First-principles data

Q: What does r²SCAN give for CaYGa2Al2 (P-3m1)?
A: The ε1 at 633 nm is 2.3 and the imaginary permittivity ε″ at 633 nm is 16.

Task: estimate the r²SCAN result for Nb2Ta2Ti3 (No. 12).
Answer: ε1 at 633 nm -4.3 and imaginary permittivity ε″ at 633 nm 12